Computed values

Within LAK on r²SCAN geometries, a Zn atom (neighbours O at 1.90, 1.95, 2.01 and 2.06 Å; nearest metal Zn at 2.81 Å; 4.79 Å from the defect) at an O vacancy holding one H (charge 0; as H on metal; the missing O was bonded to 1 In and 2 Zn; nearest metals Zn at 1.6 Å, In at 2.1 Å, In at 2.5 Å, Ga at 3.0 Å and Zn at 3.0 Å) in amorphous indium gallium zinc oxide with an atomic ratio of In:Ga:Zn = 1:1:4 (remark: not checked against measurements; a learned potential made the glass; the isotropic part lacks core polarization; this form is never the stable one in HSE06) is found to have an isotropic part of the ⁶⁷Zn hyperfine interaction of 12.4 MHz, a smallest-magnitude ⁶⁷Zn A-tensor principal component of 11.7 MHz, an intermediate-magnitude principal component of the zinc-67 hyperfine interaction of 11.9 MHz and a principal ⁶⁷Zn HFCC (largest in magnitude) of 13.7 MHz.
Within r²SCAN, a Zn atom (neighbours O at 1.89, 1.93 and 1.98 Å; H at 1.74 Å; nearest metal Ga at 2.93 Å; 1.74 Å from the defect) at an O vacancy holding one H (charge 0; as H on metal; the missing O was bonded to 2 Ga and 1 Zn; nearest metals Ga at 1.8 Å, Zn at 2.0 Å, Ga at 2.2 Å, Ga at 2.6 Å and Ga at 2.8 Å) in amorphous oxide of Ga and Zn in the atomic ratio 5:1 (remark: not checked against measurements; a learned potential made the glass; it may ionize in a larger cell; the isotropic part lacks core polarization; this form is never the stable one in HSE06) is found to have an isotropic part of the ⁶⁷Zn hyperfine interaction of 47.5 MHz, a smallest-magnitude ⁶⁷Zn A-tensor principal component of 43.6 MHz, an intermediate-magnitude principal component of the zinc-67 hyperfine interaction of 44.0 MHz and a principal ⁶⁷Zn HFCC (largest in magnitude) of 54.8 MHz.